Simulation summary

GaCoMn in I4mm by WC => theoretical E_g 0.00 eV
Ga4Ni8Ti2ScZr in I4/mmm by PET-OMat-S (machine-learned potential) => C44 64.45 GPa, ν_VRH 0.365, polycrystalline longitudinal sound velocity 5.285 km s⁻¹, speed of sound (shear waves, polycrystal) 2.439 km s⁻¹, elastic Debye temperature θ_D 344.6 K
Pd3InSn2 in P63/mmc by r²SCAN => electronic density of states near the Fermi level (within about 0.4 eV) 0.488 states/eV per atom
Sn2LaKO6 in I-42m, +1% equibiaxial strain in (001) by HSE06@PBE => theoretical E_g (direct) 3.189 eV
Cs2Ag2HfSe4 in C222 by vdW-DF3-opt1 (remark: doubtful: it includes the strain energy of another functional's geometry) => formation energy -1.02 eV atom⁻¹
CuRh8 in I4/mmm by SevenNet-l3i5 (machine-learned potential) => minimum optical phonon frequency ω_min at the Γ point (imaginary modes negative) 110.5 cm⁻¹
BiSbSTe2 in Imm2 by SevenNet-l3i5 (machine-learned potential) (remark: without LO-TO splitting) => highest optical phonon frequency at Γ 173 cm⁻¹
Fe3Sr2O3S2 in Pbam by PET-OMat-S (machine-learned potential) (remark: doubtful: it relaxed to a cell whose proportions differ from the given one's by over 8%) => bulk modulus K 79 GPa
C18H4Br4N4S4 in P-1, under an applied pressure of 2 GPa by HSE06+D3 => V/N 13.3 Å^3/atom
Au2Zr2C in R-3m by HSE06 => electronic density of states near the Fermi level (within about 0.2 eV) 0.361 states/eV per atom, G_VRH 63.45 GPa, Young's modulus (Voigt–Reuss–Hill average) 165.2 GPa, C11 217.4 GPa, C12 82.34 GPa, C13 105.8 GPa
PdTa4 in I4/m, under an applied pressure of 7.5 GPa by WC => theoretical E_g 0.00 eV
Sn2RuRhBa in P4/nmm by HSE06 (remark: doubtful: it includes the strain energy of another functional's geometry) => formation energy -0.44 eV atom⁻¹
Ru3CuGa4 in R-3m, at 8 GPa by PBEsol => electronic density of states near the Fermi level (within about 0.2 eV) 0.254 states/eV per atom
AgCo4Ti5 in P4/mmm by PBEsol => V/N 13.5 Å^3/atom
AlRhIrTi in I-4m2 by PET-MAD-S 1.6 (machine-learned potential) => formation energy -1.09 eV atom⁻¹
PtRu2Zr3 in P4/mmm, +1% equibiaxial strain in (001) by r2SCAN-L => V/N 18.1 Å^3/atom
In2CuAg3 in Amm2 by PBEsol => electronic density of states near the Fermi level (within about 0.2 eV) 0.265 states/eV per atom
Na2HCl in P4/mmm by SCAN => median energy of optical excitations 8.238 eV
In3Sb2As in I4/mmm, under uniaxial strain of +1.6% in the [110] direction, other dimensions fixed by PET-OMat-S (machine-learned potential) => strain energy 2.039 meV atom⁻¹, uniaxial stress σ (positive in tension) 1.442 GPa
PdMnFe2 in Fm-3m by SevenNet-l3i5 (machine-learned potential) => V/N 12.4 Å^3/atom
BaFeS2O8 in P-3m1, +1.5% uniaxial strain along [0001], other dimensions held by HSE06 => net magnetization 0.33 μ_B/atom
KCNO in Pbcm by PBEsol (remark: without LO-TO splitting) => highest optical phonon frequency at Γ 2220 cm⁻¹
Cu3V in Pmmn by HSE06 (remark: without LO-TO splitting) => highest optical phonon frequency at Γ 273 cm⁻¹
Al5AgTi4 in P4/mmm by vdW-DF3-opt1 => theoretical E_g 0.00 eV